Calculated properties

a learned potential, which relaxed it where DFT didn't run on Ba3Na3O4 (No. 164) finished: volume V from ML-potential-only geometry optimization = 21.79 Å³/atom, formation energy after relaxation with a machine-learned potential only = -2.067 eV per atom, energy above hull after MLIP-only relaxation = 83 meV atom⁻¹